formula; space group; system; method; remark; result
GdV(PO4)2; C2; T/K = 300; r²SCAN+U; -; "median free path ℓ of the phonons that carry heat 19 nm; median speed of heat-carrying phonons 2.9 km s⁻¹; τ_median of heat-conducting phonons 5.6 ps"
K2SnAs2S6; P-3; T/K = 600; r²SCAN+rVV10; -; "κph ∥ a 1.1 W/(m·K); phonon thermal conductivity along b 1.1 W/(m·K); phonon thermal conductivity parallel to c 0.46 W/(m·K)"
ScNiCu; Cmcm; -; DFT-r2SCAN; -; "a-axis resistivity at 300 K 18 uOhm cm; electrical resistivity along the b axis at 300 K 26 uOhm cm; ρc(300 K) 20 uOhm cm"
BiCuO3; Pnma; T/K = 300; DFT-r2SCAN; -; "100 × F_cubic/F_harmonic at classical thermal displacements 15; percent 4-phonon contribution to τ⁻¹ of heat-carrying phonons 8; percentage of κ_lat carried by phonon coherences 4"
CsTi3O(PO4)(P2O7)2; Cm; -; DFT-r2SCAN; signs depend on the cell's orientation; "optical-phonon contribution to the Pockels tensor element r11 -2.99 pm/V; optical-phonon contribution to the Pockels tensor element r21 2.21 pm/V; optical-phonon contribution to the Pockels tensor element r42 -2.65 pm/V; optical-phonon contribution to the Pockels tensor element r62 1.62 pm/V; optical-phonon contribution to the Pockels tensor element r23 -0.74 pm/V; optical-phonon contribution to the Pockels tensor element r51 -0.64 pm/V"
CuScSe2; C2/m; T/K = 300; DFT-r2SCAN; -; "lattice thermal conductivity κL 3.1 W/(m·K); isotopically pure lattice thermal conductivity 3.1 W/(m·K); phonon thermal conductivity for a grain size of 100 nm 1.9 W/(m·K); thermal diffusivity α (lattice only) 1.6 mm²/s; heat capacity at constant volume (Cv) 1.90 MJ/(m³ K); heat-capacity-weighted relative anharmonic linewidth (% of phonon frequency) 3.2"
SrIn2Se4; Cccm; T/K = 300; r²SCAN+rVV10; -; "100 × F_cubic/F_harmonic at classical thermal displacements 19; percent 4-phonon contribution to τ⁻¹ of heat-carrying phonons 8; percentage of κ_lat carried by phonon coherences 6"
RhSbS4; C2/m; at 600 K; r²SCAN+rVV10; -; "median free path ℓ of the phonons that carry heat 49 nm; median speed of heat-carrying phonons 3.5 km s⁻¹; τ_median of heat-conducting phonons 12 ps"
La3WN5; I4/mcm; electrons in the conduction band; HSE06+SOC; -; "S (600 K, doping 1e+18 cm⁻³) -723 μV/K; S (600 K, doping 1e+19 cm⁻³) -524 μV/K; S (600 K, doping 1e+20 cm⁻³) -328 μV/K; S (600 K, doping 1e+21 cm⁻³) -140 μV/K"
Li3MnO4 (lithium manganate(V)); Pmn2_1; T/K = 600; r²SCAN+U; -; "frequency at which the normalised accumulated lattice thermal conductivity for 100 nm crystallites reaches 50% 101 cm^-1; frequency at which the normalised accumulated lattice thermal conductivity for 100 nm crystallites reaches 90% 281 cm^-1"
HgZnTe2; Pmn21; -; r²SCAN+rVV10 and r²SCAN; -; "centre of the most intense infrared absorption band 172 cm^-1; maximum IR mode intensity 108 km/mol; total IR intensity 587 km/mol; highest infrared-active longitudinal optical mode frequency 193 cm^-1"
Ti2Rh; I4/mmm; -; DFT-r2SCAN; -; room-temperature resistivity 9.8 uOhm cm
Mg7Si8O22(O2); C2/m; -; DFT-r2SCAN; -; "Fröhlich polaron constant α of conduction electrons 11.0; effective LO phonon energy ħω_LO 80 meV"
BaSrMgP2; Cmc2_1; electrons in the conduction band; r²SCAN+SOC; -; "S (600 K, doping 1e+18 cm⁻³) -496 μV/K; S (600 K, doping 1e+19 cm⁻³) -301 μV/K; S (600 K, doping 1e+20 cm⁻³) -129 μV/K; S (600 K, doping 1e+21 cm⁻³) -63 μV/K"
orthorhombic sodium amide; -; -; DFT-r2SCAN; -; low-frequency dielectric constant 5.0
ThNBr (thorium nitride bromide); P4/nmm; -; r²SCAN+rVV10 and r²SCAN; -; effective LO phonon energy ħω_LO 44 meV